DFT results

Q: What does HISS give for O vacancy with added H near the amorphous La₂O₃/amorphous SiO₂ interface (2.4 Å into the a-La₂O₃ from interface 1) (remark: one site in one model; the glass itself may hold the carrier; includes a wider rearrangement of the stack; the same calculation in HSE06 missed its lab check)?
A: The ε(0/-1) − E_VBM, a-La₂O₃ is 4.71 eV.

Task: estimate the r2SCAN+rVV10 on r2SCAN geometries result for the recoil ejection of Mo from the surface of (110) surface of molybdenum, initially bare, with 10.7 hydrogen atoms added per square nanometer (outward normal kick, Mo site with 10 Mo-Mo and 3 Mo-H bonds to the surface, 1.06 Å down from the uppermost atom, 0.84 nm² surface cell at 0 K) (remark: the same calculation in r2SCAN missed its lab check on differences between elements' cohesive energies).
Answer: energy cost of removing a neutral molybdenum atom with all atomic positions fixed 8.37 eV

Task: estimate the HSE06-D3(BJ)//r2SCAN+rVV10 result for the etch step (*O)3SiF + H2O(g) → (*O)2SiF(OH) + *OH (H2O breaking the Si-O back bond; biaxially strained by +2%) on α-cristobalite SiO2(101) with 4.9 single silanols per nm² (1.70 nm² cell) (remark: not checked against measurements).
Answer: reactant adsorption energy (negative if bound) -0.68 eV, relative energy of the product (separated reactants = 0) 0.35 eV and E(product) − E(separated reactants) at the best site found -0.05 eV

Q: What does optB86b-vdW on r2SCAN geometries give for W migration by the vacancy mechanism in IrSi in Pnma (on Ir's site, paired with a vacancy of Ir, axes b < a < c, rich limits set by the pure elements or spontaneous vacancies, ignoring other compounds) (remark: the same calculation in r2SCAN missed its lab check; a lower path may be missing; diffusion in real samples may be far faster)?
A: The Q with thermal equilibrium vacancies (Ir-rich limit) is 4.68 eV and the Q with thermal equilibrium vacancies (Si-rich limit) is 3.38 eV.